First-principles data

r²SCAN predicts that Gd2Zr2O7 (C2/m, no. 12) has an E_f of -3.65 eV atom⁻¹. r²SCAN predicts that δ-Pd2Al3 has an E_f of -0.80 eV atom⁻¹. r²SCAN predicts that SrB2S4 (R-3, no. 148) has an E_f of -1.09 eV atom⁻¹. r²SCAN predicts that Na3La2(BO3)3 (Amm2) has an E_f of -2.87 eV atom⁻¹. r²SCAN gives Sr2Fe2OS2F2 (I4/mmm, no. 139) an E_f of -2.38 eV atom⁻¹. r²SCAN gives Na2PdC2 (P-3m1, no. 164) an E_f of -0.03 eV atom⁻¹. r²SCAN predicts that Na2PdH2 (I4/mmm, no. 139) has an E_f of -0.32 eV atom⁻¹. r²SCAN predicts that BaMg2Ga2N4 (Cm, no. 8) has an E_f of -0.80 eV atom⁻¹. r²SCAN+rVV10 gives ZnIn3AsSe4 (P1, no. 1) an E_f of -0.65 eV atom⁻¹. r²SCAN+U predicts that Ag2MnTeO6 (R3, no. 146) has an E_f of -1.12 eV atom⁻¹. r²SCAN+rVV10 gives ordered CdTe0.5S0.5 (P-4m2, no. 115) an E_f of -0.61 eV atom⁻¹. r²SCAN+U+rVV10 predicts that CsVI3 (P63/mmc, no. 194) has an E_f of -1.21 eV atom⁻¹. r²SCAN+rVV10 predicts that NaLaSe2 (R-3m) has an E_f of -2.01 eV atom⁻¹. r²SCAN gives ScSnNbO6 (P42nm, no. 102) an E_f of -2.82 eV atom⁻¹. r²SCAN+U gives orthorhombic BiCrO3 an E_f of -1.85 eV atom⁻¹. r²SCAN predicts that Ac2BiIrO8 (P-1, no. 2) has an E_f of -2.13 eV atom⁻¹. r²SCAN+U gives SnV2WO8 (Cmmm, no. 65) an E_f of -2.25 eV atom⁻¹. r²SCAN+U gives ZnMn(CO3)2 (R-3, no. 148) an E_f of -1.76 eV atom⁻¹. r²SCAN gives AgNbO3 (Cmcm, no. 63) an E_f of -2.07 eV atom⁻¹. r²SCAN+rVV10 gives RbBiS2 (R-3m) an E_f of -0.93 eV atom⁻¹. r²SCAN+rVV10 predicts that CuGaTe2 (R3m, no. 160) has an E_f of -0.26 eV atom⁻¹. As measured, CuGaTe2 (I-42d) has a formation enthalpy of -168.2 kJ/mol. r²SCAN+rVV10 predicts that GeTeSe (Immm, no. 71) has an E_f of -0.11 eV atom⁻¹. r²SCAN predicts that Zn2NBr (Pna21) has an E_f of -0.52 eV atom⁻¹. r²SCAN gives AgHgAsS3 (Cc, no. 9) an E_f of -0.19 eV atom⁻¹.